{"compound": "the reaction MoI4* → MoI3* + I* on Mo(110) precovered with 14.3 Zn per nm²", "system": "1.12 nm² cell", "method": "rev-vdW-DF2", "remark": "this method missed its lab check on clean surfaces' barriers", "transition-state energy relative to the adsorbed reactant [eV]": 0.36, "transition-state level on the energy profile, with the gas-phase reactant as zero [eV]": -2.54}
{"compound": "reaction Al(C2H5)3* → Al(C2H5)2* + C2H5* on Al/Sc-terminated Al3Sc(111) precovered with 2.5 Me-amd per nm²", "system": "2.03 nm² cell, Me-amd: N,N'-dimethylacetamidinate", "method": "r²SCAN+rVV10//rev-vdW-DF2", "remark": "the same calculation in rev-vdW-DF2 missed its lab check on clean surfaces' barriers; the layer rearranges into a higher form than its reference, and a lower one may exist", "transition-state energy relative to the adsorbed reactant [eV]": 0.80, "transition-state level on the energy profile, with the gas-phase reactant as zero [eV]": 0.00}
{"compound": "WCl6* dissociation to WCl5* + Cl* over Si-precovered, Si-terminated tetragonal WSi2(112) (14.5 adatoms/nm²)", "system": "1.24 nm² cell", "method": "RPBE//rev-vdW-DF2", "remark": "the layer rearranges into a lower form than its reference; an adsorbed state may be short-lived; the search may have missed a lower arrangement of the layer; the top lies below the separated reactants or products", "transition-state energy relative to the adsorbed reactant [eV]": -0.01}
{"compound": "surface reaction CH2CHCH(CH2)O_ads → CH2CHCHCH2_ads + O_ads on single-crystal Rh(100)", "method": "optB88-vdW//rev-vdW-DF2", "remark": "the same calculation in rev-vdW-DF2 missed its lab check", "transition-state energy relative to the adsorbed reactant [eV]": 0.62}
{"compound": "Ni(CH3N(CH2)CH2CH2N(CH3)CH3)Cl2(ad) → NiCl2(ad) + CH3N(CH2)CH2CH2N(CH3)CH3(ad) on NiAl(100) (Al-terminated)", "method": "rev-vdW-DF2", "remark": "this method missed its lab check", "transition-state energy relative to the adsorbed reactant [eV]": 0.82}
{"compound": "the reaction Si3H8* → SiH3SiH2SiH2* + H* on Si-terminated tetragonal MoSi2(112) precovered with 5.6 I per nm²", "system": "1.24 nm² cell", "method": "r²SCAN+rVV10//rev-vdW-DF2", "remark": "the same calculation in rev-vdW-DF2 missed its lab check on clean surfaces' barriers; the surface itself rearranges; the barrier may be far too high, as the path may not begin at the reactant's lowest pose; the layer rearranges into a higher form than its reference, and a lower one may exist; the search may have missed a lower arrangement of the layer", "transition-state energy relative to the adsorbed reactant [eV]": 1.13}
{"compound": "reaction Al(CH3CH(CH2)CH3)2Cl* → Al(CH3CH(CH2)CH3)Cl* + CH3CH(CH2)CH3* on Al/Cu-terminated θ-CuAl2(101)", "method": "optB88-vdW//rev-vdW-DF2", "remark": "the same calculation in rev-vdW-DF2 missed its lab check", "transition-state energy relative to the adsorbed reactant [eV]": 0.41, "transition-state level on the energy profile, with the gas-phase reactant as zero [eV]": -1.25}
{"compound": "step N2O* → N2* + O* on TMM-precovered Ru(0001) (2.9 TMM/nm²)", "system": "1.02 nm² cell, tmm: trimethylenemethane", "method": "RPBE//rev-vdW-DF2", "remark": "the saddle has no imaginary mode on a rigid slab; the saddle is mainly another motion than the bond's breaking; the reactant is unbound in this method, so this means little", "transition-state energy relative to the adsorbed reactant [eV]": 0.12}
{"compound": "Rh(CH2CHCH2)(CO)2* dissociation to Rh(CH2CHCH2)(CO)* and CO* on Al–Rh-terminated RhAl(110) with an adlayer of 15.8 Al atoms nm⁻²", "system": "1.01 nm² cell", "method": "r²SCAN+rVV10//rev-vdW-DF2", "remark": "the same calculation in rev-vdW-DF2 missed its lab check on clean surfaces' barriers; the surface itself rearranges", "transition-state energy relative to the adsorbed reactant [eV]": 0.53, "transition-state level on the energy profile, with the gas-phase reactant as zero [eV]": -1.38}
{"compound": "surface reaction CH3CH2CCHCCHCH_ads → CH3CHCCHCCHCH_ads + H_ads on CoSi2(110), Co/Si termination", "method": "rev-vdW-DF2", "remark": "this method missed its lab check", "transition-state energy relative to the adsorbed reactant [eV]": 0.45}
{"compound": "decomposition of surface-bound H2O to surface-bound OH and H on Ir(111) with 7.8 coadsorbed Cl atoms per nm²", "system": "1.03 nm² cell", "method": "RPBE//rev-vdW-DF2", "remark": "the layer rearranges into a higher form than its reference, and a lower one may exist; the search may have missed a lower arrangement of the layer", "transition-state energy relative to the adsorbed reactant [eV]": 1.62, "reverse reaction barrier with respect to separately adsorbed products [eV]": 0.41, "transition-state level on the energy profile, with the gas-phase reactant as zero [eV]": 1.42, "change in apparent activation energy relative to the clean surface, both measured from the gas phase [eV]": 0.63}
{"compound": "reaction AlCl3* → AlCl2* + Cl* on Al-terminated RuAl(100) precovered with 1.9 tmm per nm²", "system": "1.07 nm² cell, tmm: trimethylenemethane", "method": "rev-vdW-DF2", "remark": "this method missed its lab check on clean surfaces' barriers; the saddle has no imaginary mode on a rigid slab; the saddle is mainly another motion than the bond's breaking", "transition-state energy relative to the adsorbed reactant [eV]": 1.06, "transition-state level on the energy profile, with the gas-phase reactant as zero [eV]": -1.52}
{"compound": "reaction Al(acac)(CH3)2* → Al(CH3)2* + acac* on Al/Cu-terminated η2-CuAl(001) (axes b < c < a)", "system": "acac: acetylacetonate", "method": "RPBE//rev-vdW-DF2", "remark": "only an estimate, as no saddle converged", "transition-state energy relative to the adsorbed reactant [eV]": 1.17, "transition-state level on the energy profile, with the gas-phase reactant as zero [eV]": 0.85}
{"compound": "elementary step CH2OH* + * → CH2* + OH* on Al-terminated Ni2Al3(10-11)", "method": "optB88-vdW//rev-vdW-DF2", "remark": "the same calculation in rev-vdW-DF2 missed its lab check", "transition-state energy relative to the adsorbed reactant [eV]": 0.52}
{"compound": "decomposition of SiH2I2* to SiH2I* + I* over Co/Si-terminated CoSi(100) in the presence of preadsorbed atomic chlorine (8.5 atoms/nm²)", "system": "1.17 nm² cell", "method": "optB88-vdW//rev-vdW-DF2", "remark": "the same calculation in rev-vdW-DF2 missed its lab check on clean surfaces' barriers; the surface itself rearranges; it may split as it lands; the saddle has no imaginary mode on a rigid slab; the layer rearranges into a higher form than its reference, and a lower one may exist; the barrier may be too low, as DFT didn't follow the whole path", "transition-state energy relative to the adsorbed reactant [eV]": 2.64}
{"compound": "the reaction Zn(hfac)* → Zn* + hfac* on Cu(111)", "system": "hfac: hexafluoroacetylacetonate", "method": "r²SCAN+rVV10//rev-vdW-DF2", "remark": "the same calculation in rev-vdW-DF2 missed its lab check; only an estimate, as no saddle converged", "transition-state energy relative to the adsorbed reactant [eV]": 0.93}